Computed values

r2SCAN meta-GGA predicts that a neutral oxygen monovacancy in triclinic cupric tungstate in P-1, triclinic (oxygen chemical potential at its upper limit) has a formation energy of 3.1 eV.
r2SCAN meta-GGA gives the (111) Mg3Ni2 surface in P42/mnm, tetragonal (spin-paired calculation) a surface energy of 1.2 J/m2.